DFT results

| formula | space group | functional | density of states at the Fermi energy [per eV per atom] |
|---|---|---|---|
| BiSc6Se3 | P21/m | r2SCAN | 0.64 |
| BiSc<sub>2</sub>WO<sub>8</sub> | No. 65 | r2SCAN | 0.14 |
| La<sub>4</sub>PTe<sub>3</sub> | No. 139 | r²SCAN+rVV10 | 0.50 |
| La<sub>4</sub>P<sub>3</sub>Te | No. 194 | r²SCAN+rVV10 | 0.24 |
| BaMo<sub>3</sub>As<sub>3</sub> | No. 176 | r2SCAN | 0.61 |
| BaNi<sub>10</sub>P<sub>6</sub> | No. 64 | r2SCAN | 0.51 |
| V8C7 | P4332 | r2SCAN | 0.51 |
| NbCo<sub>2</sub>B | No. 14 | r2SCAN | 0.45 |